crystal  functional  remark  formation energy (against H2O(g), SiH4(g), HCl(g) and H2(g)) [eV]
SiCl₂OH adsorbed on Si-terminated t-MoSi₂(112)  optB88-vdW//rev-vdW-DF2  the same calculation in rev-vdW-DF2 missed its lab check  -3.60